- clean Si(001)-2x1, P top layer, neutral Pb atom on Si's site, 2.36 nm² cell: RPBE//r2SCAN+rVV10 (remark: r2SCAN+rVV10 missed its lab check; includes a rearrangement of the surface) E<sub>seg</sub>(9→3), site below a dimer row, negative = favourable 0.42 eV
- Si(001)-2×1 with an P top layer, adsorbate-free, neutral Sb atom on Si's site, 2.36 nm² cell: rev-vdW-DF2//r2SCAN+rVV10 (remark: r2SCAN+rVV10 missed its lab check; a carrier lies partly on the slab's underside; a state is metallic, and so sensitive to the k-mesh; includes a rearrangement of the surface) E<sub>seg</sub> (9th → 3rd atomic layer, beneath a dimer row), negative when favorable 0.18 eV